First-principles data

We ran r2SCAN + a Boltzmann size-effect model on L10 PdZn [P4/mmm] ((111) top surface, current along [1-10], single crystal with fully diffuse surfaces) (remark: not checked against measurements; its bulk resistivity comes from a calculation that missed its lab check) and found that its ρ(295 K) of a square wire, w = h = 5 nm is 39.0 μΩ·cm, its ρ(295 K) of a square wire, w = h = 10 nm is 21.8 μΩ·cm and its ρ(295 K) of a square wire, w = h = 20 nm is 13.1 μΩ·cm.
When the reaction O-H* + HfCp2Me2 → O-Hf(C5H5)2Me* + CH4 (HfCp2Me2 = bis(cyclopentadienyl)dimethylhafnium) at a full inhibitor layer of (dimethylamino)trimethylsilane (bound by SiMe3(NMe2) + H* → SiC3H9* + C2H7N; 2.8 per nm²) on amorphous SiO2 with 4.1 OH per nm² (1.45 nm² cell, gas at 10 Pa) is calculated with transition-state theory on r2SCAN+rVV10 (remark: not checked against measurements; an upper limit; from a constrained structure, not a true saddle; one patch of a glass that a learned potential made; the final products' energy is unknown; the slab has a lower form; the true top may be higher; with estimated vibrations), the common logarithm of the net per-site reaction rate in s⁻¹ at 150 °C, competition from other reactions ignored is -25.2, the common logarithm of the net per-site reaction rate in s⁻¹ at 250 °C, competition from other reactions ignored is -20.7 and the common logarithm of the net per-site reaction rate in s⁻¹ at 350 °C, competition from other reactions ignored is -17.7.